Calculated properties

* HfSnS3Te (Cm), neutral S-on-Te antisite (next to 3 Hf), 24-atom cell, from the pure elements: rVV10 formation energy -1.28 eV
* Sn4Cu3AuSr2 (P-4m2), neutral Sr-site vacancy, 30-atom supercell, referenced to the pure elements: optB88-vdW (remark: doubtful: it includes the strain energy of another functional's geometry) formation energy 3.66 eV
* Mo5V5Nb2 (C2/m), neutral vanadium-site vacancy (next to 6 Mo, 4 Nb and 4 V), 36-atom supercell, referenced to the pure elements: DFT (PBEsol) formation energy 4.00 eV
* Rh7V (Fm-3m), neutral Rh-site vacancy (next to 10 Rh and 2 V), Rh-rich case, periodic cell with 32 atoms: SCAN+rVV10 (remark: doubtful: it includes the strain energy of another functional's geometry) formation energy 2.47 eV
* Ag3ScCa2 (P4/mmm), neutral Ca-site vacancy, 24-atom supercell, referenced to the pure elements: r2SCAN+D3(BJ) formation energy 1.92 eV
* Mg2Ge3O8 (P6_3mc), neutral Li interstitial, 26-atom supercell, referenced to the pure elements: DFT (PBEsol) formation energy -0.59 eV
* SnCdPb2Te4 (P4mm), neutral Sn on the Pb site (site 2 of 2), 32-atom supercell, referenced to the pure elements: mBEEF (remark: doubtful: it includes the strain energy of another functional's geometry) formation energy 0.35 eV
* BiI (P-1), neutral I vacancy (site 3 of 4), 32-atom cell, Bi-rich: MACE-MPA-0+D3(BJ) (machine-learned potential) formation energy 1.08 eV
* Sr2Cu4GeAs3 (P-4m2), neutral Ge-on-As antisite (5-fold site), 30-atom cell, from the pure elements: r2SCAN+SOC (remark: doubtful: it includes the strain energy of another functional's geometry) formation energy 0.95 eV
* Sr2SiS4 (Ama2), neutral S-site vacancy (5-fold site), 28-atom supercell, referenced to the pure elements: PET-MAD-S 1.6 (machine-learned potential) formation energy 3.73 eV
* Al5Cu3Ir2 (C2/m), neutral Ir self-interstitial, 30-atom supercell, referenced to the pure elements: rev-vdW-DF2 (remark: doubtful: it includes the strain energy of another functional's geometry) formation energy -0.53 eV
* Cu3BaS3 (Pm-3n), neutral S self-interstitial, 28-atom supercell, referenced to the pure elements: DFT (PBEsol) formation energy 0.93 eV